Computed values

With rev-vdW-DF2, we obtain for B₆N₅Sb (P-6m2, No. 187) a density of states N(E) averaged over approximately EF ± 0.4 eV of 0.086 states/eV per atom.